First-principles data

[RPBE//rev-vdW-DF2] the reaction N2* → 2 N* on Mo(110) precovered with 12.5 NH per nm², 1.12 nm² cell (remark: the layer rearranges into a higher form than its reference, and a lower one may exist): activation barrier from the adsorbed reactant = 1.62 eV, reverse activation barrier from the separately adsorbed products = 2.75 eV, energy of the transition state relative to the gas-phase reactant = 1.63 eV, energy of the transition state less that on the clean surface, both relative to the gas = 1.82 eV
[optB88-vdW//r2SCAN+rVV10] hydrogen-terminated silicon (110) surface with one H atom on each topmost Si, (tert-butyl)phosphine adsorbed, in-plane cell area 1.25 nm² (remark: not checked against measurements): molecular adsorption energy (negative if bound) = -0.42 eV
[optB86b-vdW on r2SCAN geometries] nickel monosilicide (NiSi) (space group Pnma, no. 62), Al_Ni center, chemical potentials bounded by the elemental phases or spontaneous vacancy formation, competing compounds not considered (remark: not checked against measurements): solution energy (Ni-rich, Al from bulk Al) = 2.16 eV, solution energy (Si-rich, Al from bulk Al) = 1.18 eV
[PW6B95-D3(BJ)//ωB97X-D3(BJ)] gas-phase silylation Rh(EtCp)(chd) + SiH4 → Rh(SiH3)(chd) + EtCpH, EtCpH: 1-ethylcyclopentadiene, chd: 1,3-cyclohexadiene (remark: not checked against measurements; part of the path wasn't followed, so the barrier may be higher): transition-state enthalpy at 298 K (relative to the separated reactants, singlet path, step 1 of 2) = 129.3 kJ/mol
[scalar-relativistic LDA] Ge–Ir pair (neutral atoms, isolated), b = 0 trajectory on the lowest electronic state found, as a function of relative translational energy (remark: not checked against measurements; lacks spin-orbit coupling, which matters here): distance of closest approach (at 1 eV) = 1.662 Å, distance of closest approach (at 3 eV) = 1.620 Å, distance of closest approach (at 10 eV) = 1.515 Å, distance of closest approach (at 30 eV) = 1.353 Å, distance of closest approach (at 100 eV) = 1.124 Å
[r2SCAN+rVV10//rev-vdW-DF2] CNH2 adsorbed on Al-terminated θ-CuAl2(001) (remark: the same calculation in rev-vdW-DF2 missed its lab check): formation energy (against CH4(g), NH3(g) and H2(g)) = 1.87 eV
[transition-state theory on r2SCAN+rVV10] clean Ru(0001), reaction [C4H9S]* + RuCpEt(CO)2 → Et* + [C4H9S]Ru(C5H5)(CO)2 (RuCpEt(CO)2 = dicarbonyl(cyclopentadienyl)(ethyl)ruthenium) at a full inhibitor layer of butanethiol (bound by BuSH → C4H9S* + ½ H2; 5.7 per nm²), A = 1.57 nm², P = 10 Pa (remark: not checked against measurements; from a constrained structure, not a true saddle; the final products' energy is unknown; with estimated vibrations): log10 of the net rate per site in s⁻¹, ignoring competing reactions (150 °C) = -65.8, log10 of the net rate per site in s⁻¹, ignoring competing reactions (250 °C) = -53.8, log10 of the net rate per site in s⁻¹, ignoring competing reactions (350 °C) = -45.6
[transition-state theory on ωB97M-V//r2SCAN+rVV10] AlN(0001), with NH2 on three in four of the top Al atoms and NH3 on the rest, carrying the product of N-H* + MoF6 → N-MoF5* + HF, reaction MoF5* + H2 → MoHF4* + HF, 1.00 nm² cell, gas at 10 Pa (remark: not checked against measurements; a lower path may exist; the polar slab has an unscreened field; the precursor's own reaction is doubtful; the reference surface relaxed to a lower form): Arrhenius activation energy of the reaction from the adsorbed state (250 °C) = 1.53 eV, log10 of the rate constant of the reaction from the adsorbed state in s⁻¹ (250 °C) = -5.1, log10 of the reaction probability per collision (250 °C) = -18.0
[ωB97M-V] gas-phase reaction GaH2(tBu) → GaH + isobutane (remark: not checked against measurements): activation enthalpy at 298 K (one step) = 234.6 kJ/mol, Gibbs energy of activation at 298 K and 1 bar (one step) = 238 kJ/mol, Gibbs energy of activation at 500 K and 1 bar (one step) = 240 kJ/mol, Gibbs energy of activation at 700 K and 1 bar (one step) = 241 kJ/mol, activation entropy at 298 K and 1 bar (one step) = -11 J/(mol K)
[r2SCAN+rVV10] polar Pca2₁ HfO2 containing Mg on 3.12% of cation sites together with compensating O-site vacancies on 1.56% of O sites, film orientation (111), -3% biaxial strain, Hf31MgO63 simulation cell, one quasi-random structure (remark: not checked against measurements): lattice constant a = 5.156 Å, lattice constant b = 4.971 Å, lattice constant c = 5.007 Å
[r²SCAN] Ge-substituted wurtzite Al0.75Sc0.25N (cation-site fraction 18.8%) with compensating cation vacancies (cation-site fraction 6.25%), zero external stress, single Al24Sc12Ge9N48 SQS cell, concerted ferroelectric switching via layered hexagonal geometry (remark: the same calculation in r2SCAN+rVV10 missed its lab check; real films switch at far lower fields): intrinsic coercive field from the path's steepest slope (forward) = 21.2 MV/cm, intrinsic coercive field from the path's steepest slope (backward) = 22.6 MV/cm
[rev-vdW-DF2] SiH2F2(ads) → SiH2F(ads) + F(ads) on Si-terminated tetragonal WSi2(112) (remark: this method missed its lab check): activation barrier from the adsorbed reactant = 0.54 eV, energy of the transition state relative to the gas-phase reactant = 0.29 eV